Calculations on distorted-rutile niobium dioxide (I4$_{1}$/a) with HSE06+D3 yield a Debye temperature T$_{D}$ of 603 K. As measured, it has a Debye temperature of 594.8 K (tetragonal, 296 K, from elastic constants, Hill average of measured single-crystal constants). With HSE06, we obtain for fct iron platinum a Debye temperature T$_{D}$ of 338 K. Experiment gives FePt (L1_0, P4/mmm) a Debye temperature of 340 K (correlated Debye model). Calculations on rock-salt potassium iodide with HSEsol yield a Debye temperature T$_{D}$ of 133 K. Measurements on it find a Debye temperature of 130.8 K (NaCl structure, 0 K, from elastic constants, low-temperature limit). Calculations on rock-salt CaO (Fm-3m) with PBE0 yield a Debye temperature T$_{D}$ of 672 K. Experiment gives it a Debye temperature of 671 K (300 K, from elastic constants). Calculations on Ni3S2 (R32) with r2SCANh yield a Debye temperature T$_{D}$ of 465 K. Calculations on zirconium silicon sulfide (ZrSiS) (P4/nmm) with HSE06+D3 yield a Debye temperature T$_{D}$ of 608 K. With B3LYP, we obtain for Tl2212 (Tl$_{2}$Ba$_{2}$CaCu$_{2}$O$_{8}$) (I4/mmm) a Debye temperature T$_{D}$ of 331 K. Experiment gives Tl2Ba2CaCu2O8 (I4/mmm) a Debye temperature of 254 K. Calculations on 211 MAX phase chromium aluminum carbide with HSEsol yield a Debye temperature T$_{D}$ of 707 K. Measurements on Cr2AlC (P63/mmc) find a Debye temperature of 648 K (211 MAX phase, calorimetric).